- Ga11Ca3 (space group Immm, No. 71): r2SCAN meta-GGA free-carrier plasma frequency 5.15 eV, RMS Fermi velocity 7.92 ×10⁵ m/s, ρ·λ 16.0 ×10⁻¹⁶ Ω m², lowest free-carrier plasma energy 4.32 eV, highest plasma frequency ωp in any direction 5.69 eV, ρ0λ along the best axis 14.2 ×10⁻¹⁶ Ω m²
- YRhGe3 (space group I4mm): r2SCAN meta-GGA free-carrier plasma frequency 4.03 eV, RMS Fermi velocity 6.47 ×10⁵ m/s, ρ·λ 20.4 ×10⁻¹⁶ Ω m², lowest free-carrier plasma energy 3.99 eV, highest plasma frequency ωp in any direction 4.11 eV, ρ0λ along the best axis 18.3 ×10⁻¹⁶ Ω m²
- AuPtNi2Sc4 (space group R-3m, No. 166): r2SCAN meta-GGA free-carrier plasma frequency 4.74 eV, RMS Fermi velocity 5.15 ×10⁵ m/s, ρ·λ 12.0 ×10⁻¹⁶ Ω m², lowest free-carrier plasma energy 4.70 eV, highest plasma frequency ωp in any direction 4.76 eV, ρ0λ along the best axis 11.8 ×10⁻¹⁶ Ω m²
- NbCuZnGa (space group Pmmm): r2SCAN meta-GGA free-carrier plasma frequency 4.45 eV, RMS Fermi velocity 5.44 ×10⁵ m/s, ρ·λ 14.9 ×10⁻¹⁶ Ω m², lowest free-carrier plasma energy 3.91 eV, highest plasma frequency ωp in any direction 4.76 eV, ρ0λ along the best axis 12.5 ×10⁻¹⁶ Ω m²
- Au4Pd2Sr (space group I4/mmm, No. 139): r2SCAN meta-GGA free-carrier plasma frequency 3.85 eV, RMS Fermi velocity 5.68 ×10⁵ m/s, ρ·λ 20.6 ×10⁻¹⁶ Ω m², lowest free-carrier plasma energy 3.09 eV, highest plasma frequency ωp in any direction 4.18 eV, ρ0λ along the best axis 17.6 ×10⁻¹⁶ Ω m²
- Al11MnLa (space group C2/m, No. 12): r2SCAN meta-GGA free-carrier plasma frequency 3.98 eV, RMS Fermi velocity 5.07 ×10⁵ m/s, ρ·λ 17.2 ×10⁻¹⁶ Ω m², lowest free-carrier plasma energy 3.15 eV, highest plasma frequency ωp in any direction 4.51 eV, ρ0λ along the best axis 14.1 ×10⁻¹⁶ Ω m²
- MgAg3Cl8 (space group C2/m, No. 12): r2SCAN+rVV10 free-carrier plasma frequency 0.62 eV, RMS Fermi velocity 0.89 ×10⁵ m/s, ρ·λ 128 ×10⁻¹⁶ Ω m², lowest free-carrier plasma energy 0.13 eV, highest plasma frequency ωp in any direction 1.03 eV, ρ0λ along the best axis 50.0 ×10⁻¹⁶ Ω m²
- RuMgSi (space group Fmmm, No. 69): r2SCAN meta-GGA free-carrier plasma frequency 1.49 eV, RMS Fermi velocity 4.09 ×10⁵ m/s, ρ·λ 112 ×10⁻¹⁶ Ω m², lowest free-carrier plasma energy 0.97 eV, highest plasma frequency ωp in any direction 2.07 eV, ρ0λ along the best axis 69.7 ×10⁻¹⁶ Ω m²
- Cr2Mn3C2 (space group C2/c): r2SCAN meta-GGA free-carrier plasma frequency 1.99 eV, RMS Fermi velocity 2.23 ×10⁵ m/s, ρ·λ 29.8 ×10⁻¹⁶ Ω m², lowest free-carrier plasma energy 1.29 eV, highest plasma frequency ωp in any direction 2.45 eV, ρ0λ along the best axis 21.2 ×10⁻¹⁶ Ω m²
- Zn2Co3Ta (space group Cmmm, No. 65): r2SCAN meta-GGA free-carrier plasma frequency 3.13 eV, RMS Fermi velocity 3.99 ×10⁵ m/s, ρ·λ 20.8 ×10⁻¹⁶ Ω m², lowest free-carrier plasma energy 1.65 eV, highest plasma frequency ωp in any direction 3.95 eV, ρ0λ along the best axis 13.3 ×10⁻¹⁶ Ω m²
- Al2Ag2Y (space group P4/nmm, No. 129): r2SCAN meta-GGA free-carrier plasma frequency 5.70 eV, RMS Fermi velocity 7.34 ×10⁵ m/s, ρ·λ 11.6 ×10⁻¹⁶ Ω m², lowest free-carrier plasma energy 5.37 eV, highest plasma frequency ωp in any direction 5.85 eV, ρ0λ along the best axis 10.7 ×10⁻¹⁶ Ω m²
- Ga4Zn4La3 (space group Immm, No. 71): r2SCAN meta-GGA free-carrier plasma frequency 3.14 eV, RMS Fermi velocity 4.12 ×10⁵ m/s, ρ·λ 22.4 ×10⁻¹⁶ Ω m², lowest free-carrier plasma energy 2.29 eV, highest plasma frequency ωp in any direction 3.70 eV, ρ0λ along the best axis 17.8 ×10⁻¹⁶ Ω m²
- AlIr5Mg2P2 (space group P4/mbm, No. 127): r2SCAN meta-GGA free-carrier plasma frequency 5.04 eV, RMS Fermi velocity 7.70 ×10⁵ m/s, ρ·λ 15.6 ×10⁻¹⁶ Ω m², lowest free-carrier plasma energy 2.90 eV, highest plasma frequency ωp in any direction 7.72 eV, ρ0λ along the best axis 6.97 ×10⁻¹⁶ Ω m²
- SnPtPd4 (space group Cmmm, No. 65): r2SCAN meta-GGA free-carrier plasma frequency 4.46 eV, RMS Fermi velocity 4.69 ×10⁵ m/s, ρ·λ 12.5 ×10⁻¹⁶ Ω m², lowest free-carrier plasma energy 3.26 eV, highest plasma frequency ωp in any direction 5.24 eV, ρ0λ along the best axis 8.98 ×10⁻¹⁶ Ω m²
- Ga3MgCa3 (space group Cmcm, No. 63): r2SCAN meta-GGA free-carrier plasma frequency 3.21 eV, RMS Fermi velocity 4.09 ×10⁵ m/s, ρ·λ 21.2 ×10⁻¹⁶ Ω m², lowest free-carrier plasma energy 2.36 eV, highest plasma frequency ωp in any direction 3.82 eV, ρ0λ along the best axis 15.3 ×10⁻¹⁶ Ω m²
- Zn2Cu3 (space group C2/m, No. 12): r2SCAN meta-GGA free-carrier plasma frequency 9.13 eV, RMS Fermi velocity 12.6 ×10⁵ m/s, ρ·λ 7.61 ×10⁻¹⁶ Ω m², lowest free-carrier plasma energy 8.46 eV, highest plasma frequency ωp in any direction 9.81 eV, ρ0λ along the best axis 6.81 ×10⁻¹⁶ Ω m²
- Ru12Sc2P7 (space group P-6, No. 174): r2SCAN meta-GGA free-carrier plasma frequency 2.01 eV, RMS Fermi velocity 2.07 ×10⁵ m/s, ρ·λ 27.5 ×10⁻¹⁶ Ω m², lowest free-carrier plasma energy 1.35 eV, highest plasma frequency ωp in any direction 2.91 eV, ρ0λ along the best axis 14.0 ×10⁻¹⁶ Ω m²
- Pd5Se (space group Cmmm): r2SCAN meta-GGA free-carrier plasma frequency 4.34 eV, RMS Fermi velocity 3.79 ×10⁵ m/s, ρ·λ 10.6 ×10⁻¹⁶ Ω m², lowest free-carrier plasma energy 3.94 eV, highest plasma frequency ωp in any direction 4.68 eV, ρ0λ along the best axis 9.69 ×10⁻¹⁶ Ω m²
- CuMg11Sr (space group C2/m, No. 12): r2SCAN meta-GGA free-carrier plasma frequency 4.79 eV, RMS Fermi velocity 6.59 ×10⁵ m/s, ρ·λ 15.4 ×10⁻¹⁶ Ω m², lowest free-carrier plasma energy 4.52 eV, highest plasma frequency ωp in any direction 5.24 eV, ρ0λ along the best axis 13.7 ×10⁻¹⁶ Ω m²
- Fe2Rh5Zn (space group I4/mmm): r2SCAN meta-GGA free-carrier plasma frequency 2.98 eV, RMS Fermi velocity 2.58 ×10⁵ m/s, ρ·λ 16.2 ×10⁻¹⁶ Ω m², lowest free-carrier plasma energy 2.39 eV, highest plasma frequency ωp in any direction 3.23 eV, ρ0λ along the best axis 14.1 ×10⁻¹⁶ Ω m²
- AlLa2Si (space group Amm2, No. 38): r2SCAN meta-GGA free-carrier plasma frequency 2.33 eV, RMS Fermi velocity 3.64 ×10⁵ m/s, ρ·λ 35.8 ×10⁻¹⁶ Ω m², lowest free-carrier plasma energy 1.70 eV, highest plasma frequency ωp in any direction 3.13 eV, ρ0λ along the best axis 22.2 ×10⁻¹⁶ Ω m²
- SnIr2Mg (space group Fm-3m, No. 225): r2SCAN meta-GGA free-carrier plasma frequency 4.35 eV, RMS Fermi velocity 5.52 ×10⁵ m/s, ρ·λ 21.1 ×10⁻¹⁶ Ω m²
- PtFeSc2 (space group P4/mmm, No. 123): r2SCAN meta-GGA free-carrier plasma frequency 5.53 eV, RMS Fermi velocity 4.66 ×10⁵ m/s, ρ·λ 9.11 ×10⁻¹⁶ Ω m², lowest free-carrier plasma energy 4.93 eV, highest plasma frequency ωp in any direction 5.81 eV, ρ0λ along the best axis 7.94 ×10⁻¹⁶ Ω m²
- Zn3CuNi5 (space group P-62m, No. 189): r2SCAN meta-GGA free-carrier plasma frequency 5.22 eV, RMS Fermi velocity 4.33 ×10⁵ m/s, ρ·λ 8.55 ×10⁻¹⁶ Ω m², lowest free-carrier plasma energy 4.89 eV, highest plasma frequency ωp in any direction 5.83 eV, ρ0λ along the best axis 6.37 ×10⁻¹⁶ Ω m²
- Ba2IrCuN (space group P4/mmm): r2SCAN+rVV10 free-carrier plasma frequency 4.32 eV, RMS Fermi velocity 6.83 ×10⁵ m/s, ρ·λ 18.7 ×10⁻¹⁶ Ω m², lowest free-carrier plasma energy 3.36 eV, highest plasma frequency ωp in any direction 5.78 eV, ρ0λ along the best axis 11.9 ×10⁻¹⁶ Ω m²
- Al3PtZr3 (space group Cmcm, No. 63): r2SCAN meta-GGA free-carrier plasma frequency 3.65 eV, RMS Fermi velocity 4.18 ×10⁵ m/s, ρ·λ 16.1 ×10⁻¹⁶ Ω m², lowest free-carrier plasma energy 2.03 eV, highest plasma frequency ωp in any direction 5.41 eV, ρ0λ along the best axis 7.50 ×10⁻¹⁶ Ω m²
- Sn2Ti6P (space group P-62m, No. 189): r2SCAN meta-GGA free-carrier plasma frequency 2.39 eV, RMS Fermi velocity 2.35 ×10⁵ m/s, ρ·λ 22.7 ×10⁻¹⁶ Ω m², lowest free-carrier plasma energy 1.61 eV, highest plasma frequency ωp in any direction 3.45 eV, ρ0λ along the best axis 11.7 ×10⁻¹⁶ Ω m²
- Ti3YBa2O8 (space group P4/mmm, No. 123): r2SCAN+U free-carrier plasma frequency 1.88 eV, RMS Fermi velocity 2.84 ×10⁵ m/s, ρ·λ 41.9 ×10⁻¹⁶ Ω m², lowest free-carrier plasma energy 0.56 eV, highest plasma frequency ωp in any direction 2.27 eV, ρ0λ along the best axis 29.4 ×10⁻¹⁶ Ω m²
- RhGeSb (space group P21/c): r2SCAN meta-GGA free-carrier plasma frequency 3.78 eV, RMS Fermi velocity 4.84 ×10⁵ m/s, ρ·λ 18.1 ×10⁻¹⁶ Ω m², lowest free-carrier plasma energy 3.08 eV, highest plasma frequency ωp in any direction 4.45 eV, ρ0λ along the best axis 13.6 ×10⁻¹⁶ Ω m²
- Sn2PdZr6 (space group P-62m, No. 189): r2SCAN meta-GGA free-carrier plasma frequency 3.65 eV, RMS Fermi velocity 3.87 ×10⁵ m/s, ρ·λ 14.6 ×10⁻¹⁶ Ω m², lowest free-carrier plasma energy 2.09 eV, highest plasma frequency ωp in any direction 5.59 eV, ρ0λ along the best axis 6.45 ×10⁻¹⁶ Ω m²
- ScY2LaSb4 (space group P2/m, No. 10): r2SCAN+rVV10 free-carrier plasma frequency 1.81 eV, RMS Fermi velocity 5.69 ×10⁵ m/s, ρ·λ 88.8 ×10⁻¹⁶ Ω m², lowest free-carrier plasma energy 1.70 eV, highest plasma frequency ωp in any direction 1.99 eV, ρ0λ along the best axis 74.9 ×10⁻¹⁶ Ω m²
- La4Pd3Al (space group Pmm2): r2SCAN meta-GGA free-carrier plasma frequency 2.86 eV, RMS Fermi velocity 3.24 ×10⁵ m/s, ρ·λ 21.3 ×10⁻¹⁶ Ω m², lowest free-carrier plasma energy 2.02 eV, highest plasma frequency ωp in any direction 3.20 eV, ρ0λ along the best axis 17.1 ×10⁻¹⁶ Ω m²